Q: What does r²SCAN give for ScMnSi [Pnma]?
A: The twist of the spin spiral is 196 ° per nm, the period of the spin spiral is 18 Å and the angle from collinear of the spiral's nearest spins that turn is 76 °.

Q: What does r2SCAN+U give for Mn3WO6 [R3] (remark: with a gain too small to trust)?
A: The twist of the spin spiral is 198 ° per nm, the period of the spin spiral is 18 Å and the angle from collinear of the spiral's nearest spins that turn is 76 °.

Task: estimate the r2SCAN+U result for Li2Zn6FeGaO8(CO3)2 [Pc].
Answer: twist of the spin spiral 342 ° per nm and period of the spin spiral 11 Å

Q: What does r²SCAN give for Fe6TeO12 [R-3]?
A: The twist of the spin spiral is 304 ° per nm, the period of the spin spiral is 12 Å and the angle from collinear of the spiral's nearest spins that turn is 81 °.

Task: estimate the r²SCAN result for Sr2Mn2AsP2H [Cmcm].
Answer: twist of the spin spiral 201 ° per nm, period of the spin spiral 18 Å and angle from collinear of the spiral's nearest spins that turn 47 °

Q: What does r2SCAN+U give for CuSiO3 [Pmma] (remark: with a gain too small to trust)?
A: The twist of the spin spiral is 240 ° per nm, the period of the spin spiral is 15 Å and the angle from collinear of the spiral's nearest spins that turn is 68 °.

Task: estimate the r2SCAN+U result for CuMgO2 [C2/m] (remark: with a gain too small to trust).
Answer: twist of the spin spiral 308 ° per nm, period of the spin spiral 12 Å and angle from collinear of the spiral's nearest spins that turn 82 °

Task: estimate the r2SCAN+U result for FeInWO6 [P312] (remark: with a gain too small to trust).
Answer: twist of the spin spiral 492 ° per nm, period of the spin spiral 7 Å and angle from collinear of the spiral's nearest spins that turn 67 °